First-principles data

compound & symmetry & case & theory & remark & change in relaxed ideal work of fracture per Y atom (energy at the new surface minus that in the bulk, negative if embrittling) [eV] & relative change in relaxed cleavage energy compared with the pristine crystal [%] \\
\hline
Mo & Im-3m, cubic & (100) cleavage with Y replacing Mo atoms at the fracture plane, 2.52 Y atoms/nm² (1 per 4 primitive surface cells), charge-neutral supercell, cleaved between atomic layers 1.58 Å apart & RPBE on rescaled r²SCAN geometries & the same calculation in r2SCAN missed its lab check; may be of another magnetic state & -3.22 & -21.5 \\